Simulation summary

Calculations on a surface Si atom (bonded to 4 Ni and Si, and to Zr of the adsorbate; 0.2 Å above the adsorbate-free surface's top heavy atom) beside intact adsorbed ZrCp(NMe2)3 on clean NiSi(010) (Pnma setting, b the shortest axis) (surface coverage 0.44 nm⁻²) with r²SCAN on r²SCAN+rVV10 geometries (remark: the thin slab distorts; the surface is metastable, as it has a lower form; partly dissociated, with a bond stretched by over 18%) yield a Bader atomic charge q(Si) in the electronic ground state of -0.02 e and a final-state partial charge on Si from Bader analysis, including the charge of the core hole of -0.66 e.
With HISS, we obtain for an Y vacancy defect in cubic yttria (Y site, CN = 6 (O), d_avg = 2.28 Å, M = 0 μB (q = -1), 1 μB (q = -2), metastable at q = -1) (remark: one charge is never the lowest (negative U); a lower electronic state was found; one charge would lose its carrier to a band) a ΔQ in the one-dimensional configuration coordinate diagram (-1/-2) of 2.62 amu^½ Å and a peak atomic displacement for the -1/-2 charge-state pair of 0.16 Å.
With r²SCAN+rVV10, we obtain for an O atom (bonded to H and S; donating an H bond to O) of intact adsorbed MeSO3H on hydroxylated monoclinic ZrO2(-111), with 4.5 bridging OH per nm² (coverage 0.75 per nm²) (remark: at best metastable, as a reacted form is lower; a bond of the surface opens) a bonded O–H distance of 1.08 Å, a bonded O–S distance of 1.54 Å, a d(H···O) of the donated H-bond of 1.37 Å and a z − z(top heavy atom of the adsorbate-free surface) of 1.6 Å.
With PBEsol on HSE06 geometries, we obtain for a Na dopant on a Ga site in GaAs (gallium(III) arsenide) (charge -1, spin 1/2, about C3v symmetry, nucleus: As with 3 Ga at 2.40 to 2.41 Å and 1 Na at 2.65 Å, 4.55 Å from the atom with the most spin, mean of 3 alike) a ⁷⁵As NQCC of -110 MHz and a Voronoi spin population of the atom of 0.021 electrons.
Calculations on an O atom (bonded to 4 In; 3.35 Å from the defect) (the higher in shift of 2 such) at an O vacancy with one H 3.7 Å away (charge -1; as H on metal; the missing O was bonded to 3 In; the metals nearest to the vacant site are In at 1.9 Å, In at 2.0 Å, In at 2.4 Å, In at 2.7 Å and Zn at 4.0 Å) in non-crystalline In-Zn oxide of metal composition In:Zn = 5:1 with DFT (r2SCAN) (remark: not checked against measurements; a learned potential made the glass; the structure isn't a minimum in HSE06; it may ionize in a larger cell; metals trap two of the electrons, and in HSE06 such forms are almost never as stable as charge +1; without the cell's charged background, about 0.2 eV higher per unit of positive charge; with the core hole its sign may differ) yield an O 1s XPS binding energy shift (initial-state approximation) referenced to the mean of all O sites in the defect-free film of 0.41 eV and an initial-state O 1s core-level binding energy shift relative to the same atom in the defect-free structure of -0.23 eV.
Calculations on (100) cleavage through a layer of substitutional As on Cu sites in Cu (copper) in Fm-3m (arsenic sheet concentration 3.92/nm², equivalent to 1 in every 4 primitive planar cells, neutral supercell, split at an interlayer distance of 1.79 Å) with r²SCAN+rVV10 on r²SCAN geometries (remark: not checked against measurements) yield a relaxed cleavage energy (sum over both faces) of 3.29 J/m2.
Calculations on the gas-phase reaction Ru(cyclo[CHCHCHCHN])(EtCp) + Si(NH2)4 → Ru(cyclo[CHCHCHCHN])(NHSi(NH2)3) + EtCpH (second reactant: a molecular model of an amino group; surface modeled: silicon nitride; EtCpH: 1-ethylcyclopentadiene) with r²SCAN-D4//ωB97X-D3(BJ) (remark: not checked against measurements; the saddle lies below the separated products; another of the model's groups binds in the highest saddle, which may lie too low) yield an enthalpy of activation at 298 K (singlet pathway, from separated reactants) of 161.7 kJ/mol.
With optB88-vdW//rev-vdW-DF2, we obtain for the elementary step NH3* + O* → NH2* + OH* on Al/Ru-terminated RuAl(110) (remark: not checked against measurements) a reaction energy with each species adsorbed separately of 0.42 eV.